Calculated properties

r2SCAN molecular dynamics predicts that the recoil ejection of AlBr from the surface of initially bare Al(111), then modified (added Br: 1.2 per nm²) (kick along the outward normal to the group AlBr as a whole, which has 6 Al-Al bonds to the surface and whose Al lies 2.37 Å below the highest atom, 0.83 nm² cell at 0 K, one trajectory after a recoil of 2.963 eV) has an E_k of AlBr normal to the surface (t = 23.37 fs) of 2.84 eV, an E_k of AlBr normal to the surface (t = 46.72 fs) of 2.45 eV, an E_k of AlBr normal to the surface (t = 70.09 fs) of 1.85 eV, an E_k of AlBr normal to the surface (t = 101.26 fs) of 1.11 eV, an E_k of AlBr normal to the surface (t = 144.11 fs) of 0.54 eV and an E_k of AlBr normal to the surface (t = 202.55 fs) of 0.30 eV.
r²SCAN predicts that the F–vacancy complex (FO–VO) in hafnium silicate [I4₁/amd, no. 141] (charge state +3, C1 symmetry) has a smallest bond length r(F–Hf) at the defect centre of 2.078 Å and a net μ_spin of 0 μ_B.
r²SCAN gives an extra Zn atom in amorphous Nb2O5 (charge +2, Fermi level at mid-gap, mean over cells' lowest sites) (remark: not checked against measurements; a learned potential made the glass) a solution energy relative to bulk Zn of -2.63 eV and a solution energy relative to a free Zn atom of -4.10 eV.
LAK + defect scattering theory gives the N–vacancy complex (Nᵢ–V_{Zr}) in zirconium disilicide [Cmcm, no. 63] (remark: not checked against measurements) a direction-averaged residual resistivity per atomic percent in the dilute limit of 81.8 μΩ cm per at.%.
PBEsol on r2SCAN geometries predicts that V on W's site in amorphous W2C (mean over sites) (remark: not checked against measurements; a learned potential made the glass) has a substitution energy relative to bulk V and bulk W of -0.98 eV.
r2SCAN+rVV10 predicts that the etch step *Al + *OH + HF(g) + NH3(g) → *Al-F + H2O(g) + NH3(g) (HF turning OH into H2O, with NH3 as the proton's relay) on AlN(101̄0) passivated with a single OH on every outermost Al and a single H on every outermost N (in-plane cell area of 0.93 nm²) (remark: not checked against measurements; a higher saddle may lie on the way; the saddle covers only a later part of the step; the saddle covers only part of the step; the surface is metastable, as it has a lower form) has a reverse activation energy relative to the adsorbed products of 0.51 eV.
PBEsol on r2SCAN geometries predicts that dissolved V in W2C [P-31m] (rich limits set by the pure elements or spontaneous vacancies, ignoring other compounds) (remark: not checked against measurements) has a Q_int (equilibrium, W-rich, from the most stable site) of 6.18 eV and a Q_int (equilibrium, C-rich, from the most stable site) of 6.29 eV.
harmonic transition-state theory on rev-vdW-DF2 gives the reaction CHCHO* + O* → CHCO* + OH* on Ir(100) (remark: this method missed its lab check on barriers; a much lower path may exist) a 200 °C forward rate constant per site at unit coverages, log10(k/s⁻¹) of 0.0, a 300 °C forward rate constant per site at unit coverages, log10(k/s⁻¹) of 2.5, a 400 °C forward rate constant per site at unit coverages, log10(k/s⁻¹) of 4.2 and a 300 °C reverse rate constant per site at unit coverages, log10(k/s⁻¹) of -0.6.
rev-vdW-DF2//r2SCAN+rVV10 gives the reaction O-H* + O-Mn(iPr-amd)* → (O)2Mn* + HiPr-amd (later ligand exchange; following O-H* + Mn(iPr-amd)2 → O-Mn(iPr-amd)* + HiPr-amd; the grafted Mn is bonded to one O and one OH of the surface; iPr-amd = N,N'-diisopropylacetamidinato) on amorphous SiO₂ with 4.1 OH/nm² (surface supercell of 1.45 nm²) (remark: not checked against measurements; a second program differs on some of this step's energies; one patch of a glass that a learned potential made) an overall reaction energy, products separated of 1.26 eV, a reaction energy with products still adsorbed of -0.41 eV and an E_des (product) of 1.67 eV.
ωB97M-V/C-PCM//B3LYP-D4 predicts that the aqueous-phase water attack that cleaves the Si-O bond of a low-k carbon-doped oxide model (the Si(CH₃)(OH)₂-OSiH₃ cluster) (associative pathway in pure water, 6 extra explicit H2O) (remark: this method missed its lab check) has a free energy of the pre-reaction complex with respect to the isolated reactants at 25 °C of 6.8 kJ mol⁻¹, a free energy of the adduct intermediate relative to the isolated reactants at 25 °C of 97.3 kJ mol⁻¹, a Gibbs free energy change ΔG on going from the separated reactants to the second TS (Si–O scission) at 25 °C of 105.0 kJ mol⁻¹ and a G_rel of the product complex (25 °C, reference: infinitely separated reactants) of 30.0 kJ mol⁻¹.
r2SCAN molecular dynamics predicts that the recoil ejection of Ti(OH) from the surface of hydroxylated anatase TiO2(001), with 4.7 terminal OH per nm² (E_recoil = 16.73 eV applied to Ti(OH) as a whole along the outward surface normal, 4 Ti-O surface bonds, Ti 2.25 Å below the topmost atom, 1.28 nm² cell, 0 K, single trajectory, desorbing fragment = kicked atoms and any ligands dragged along, minus those lost) has a retarding force on the leaving fragment at 89.22 fs of -1.50 eV/Å, a retarding force on the leaving fragment at 107.56 fs of -2.42 eV/Å and a retarding force on the leaving fragment at 124.94 fs of 4.11 eV/Å.
r2SCAN molecular dynamics predicts that one impact of a neutral 25 eV He atom on bare W(100) (incident along the normal, on a line that passes 0.90 Å from W at the top and 1.31 Å from W 1.5 Å below the top, slab at 0 K, depths below the host's highest atom, negative above it) (remark: one trajectory, not a mean) has a projectile kinetic energy E_k at time 311.8 fs of 0.07 eV.
r2SCAN+rVV10//rev-vdW-DF2 predicts that cod adsorbed on Al/Cu-terminated θ-CuAl2(101) (cod: 1,5-cyclooctadiene) (remark: the same calculation in rev-vdW-DF2 missed its lab check) has an energy of adsorption (negative = exothermic) of -0.70 eV and a ΔE_form (ref. CH₄(g) and H₂(g)) of 8.51 eV.
PBEsol on r2SCAN+rVV10 geometries predicts that the short-circuited Al(111)/Pca2_1-Hf₀.₅Zr₀.₅O₂(001)/Al(111) heterostructure (single-domain ordered-alloy film of 8 cation layers, abrupt interfaces, fcc-Al coherently strained to the film, cubic fluorite as the polarization reference) (remark: not checked against measurements; the electrode is strained by up to 6.9%) has an out-of-plane E-field in the film (negative if depolarizing) of 1.0 MV/cm.
HSE06 on r2SCAN geometries gives an O atom (bonded to 1 In, 1 Ga and 2 Zn; 2.91 Å from the defect) at interstitial H (charge -1; as a hydroxyl; nearest metals Zn at 2.4 Å, Zn at 2.5 Å, In at 2.6 Å, Ga at 2.9 Å and Ga at 3.3 Å) in amorphous InGaZnO_x (In/Ga/Zn molar ratio 2/3/1) (remark: such values missed their lab check; a learned potential made the glass; metals trap two of the electrons, and in HSE06 such forms are almost never as stable as charge +1; includes a lasting rearrangement of the glass; the sign means little, as η is near 1) a ¹⁷O C_Q of -1.41 MHz.
rev-vdW-DF2 gives Ti(CH₃)Cl₃* dissociation into Ti(CH₃)Cl₂* and Cl* on Al-terminated Al₃Ti(110) with 17.1 preadsorbed H atoms per nm² (A = 1.4 nm²) (remark: this method missed its lab check on clean surfaces' barriers; the search may have missed a lower arrangement of the layer; it binds differently on the clean surface) a change in apparent activation energy relative to the clean surface, both measured from the gas phase of 0.82 eV.
r2SCAN+rVV10 predicts that the antipolar Pbca phase of ZrO₂ with Sc and Mo substituted on 6.25% and 3.12% of the cation sites, respectively (0 GPa, Zr₂₉Sc₂MoO₆₄ quasirandom supercell, single configuration) (remark: not checked against measurements) has a total energy difference with respect to the polar Pca2_1 polymorph of -10.7 meV per formula unit.
r2SCAN+rVV10 gives the ligand transfer F* + Al(CH3)3 → CH3* + AlF(CH3)2, which hands CH3 to a top Zr atom (originally bonded to 6 F; already with 1 CH3 in place of as many F) on β-ZrF4(100) (1.54 nm² cell) (remark: not checked against measurements; the product has a lower form) a reaction energy ΔE = E(separated products) − E(separated reactants) of 0.91 eV and a reaction energy of the product desorption step of 1.67 eV.
HSE06-D3(BJ)//r2SCAN+rVV10 gives the reaction SiH3CH3(g) → SiH2CH3* + H* (dissociative adsorption; SiH2CH3 goes to the P atom and H to the Ge atom) at the two atoms of one dimer (bare Ge and bare P) on clean Ge(001) 2×1 (surface supercell of 2.56 nm²) (remark: r2SCAN+rVV10 missed its lab check on barriers; its electronic state is in doubt) a ΔE_TS with reactants at infinite separation as reference of -0.15 eV.
r2SCAN ΔSCF predicts that a Hf atom (bonded to 6 O at 2.14 to 2.48 Å and 1 Hf at 3.08 Å; 2.1 Å from the defect's centre; 3.1 Å into the monoclinic HfO2(010) from the electrode's outer plane) at an O vacancy (4.4 Å into the monoclinic HfO2(010) from the electrode's outer plane) in a stack of (010)-oriented monoclinic HfO₂ between two (001)-oriented TiN electrodes (remark: atoms' shifts narrowly missed their lab check; one small model of the interface; the stack has a lower, rebuilt form; the oxide's binding energies are probably too high) has a Hf 4f binding energy relative to gas-phase HfF₄ (solid referenced to the Fermi level, gas to the vacuum level) of -9.27 eV.
r²SCAN gives interstitial Zr diffusion in rutile tin dioxide (path: the lowest for long-range travel along one line, charge +4) (remark: not checked against measurements) a migration energy barrier of 1.29 eV, a migration volume (positive if pressure raises the barrier) of 1.6 Å^3, a slope of migration energy vs. tensile biaxial strain in the (001) plane of -136 meV/% and a strain derivative of the migration barrier for uniaxial stress along [100] (tensile strain positive) of -27 meV/%.
RPBE-D3//r2SCAN+rVV10 predicts that MoO2Cl2 adsorbed on Si(111), with one F on each top Si atom (coverage 0.87 per nm², intact) (remark: not checked against measurements; an idealized termination) has an adsorption energy, defined as E(adsorbate/surface) − E(surface) − E(free adsorbate) of -0.29 eV.
HSE06 ΔSCF on r2SCAN geometries predicts that an In atom (with a share of the trapped electrons; neighbours O at 2.10, 2.25, 2.26 and 2.44 Å; nearest metal In at 3.04 Å; 1.68 Å from the defect) at an O vacancy (charge 0; the missing O was bonded to 4 In; nearest metals In at 1.7 Å, In at 2.3 Å, In at 2.6 Å, In at 2.7 Å and Ga at 2.9 Å) in a-In-Ga-O (cation ratio In:Ga = 3:1) (remark: not checked against measurements; a learned potential made the glass; it may ionize in a larger cell) has a ΔE_B(In 3d) with respect to the pristine-film In average of -0.69 eV.
HSE06 on r2SCAN geometries gives an H atom (of a hydroxyl; nearest O at 0.981 and 1.93 Å; its O has Ga at 1.96 Å (which has 6 O), In at 2.14 Å (5 O)) at an O vacancy holding two H (charge +2; as one H on metal and a hydroxyl; the missing O was bonded to 2 In and 1 Ga; nearest metals Ga at 1.7 Å, In at 2.3 Å, In at 2.9 Å, In at 3.3 Å and Zn at 3.4 Å) in amorphous In-Ga-Zn oxide (In:Ga:Zn = 3:1:1) (remark: such values missed their lab check, which had only other elements; a learned potential made the glass; includes a lasting rearrangement of the glass) a C_Q(²H) of 0.244 MHz and a quadrupolar asymmetry of 0.11.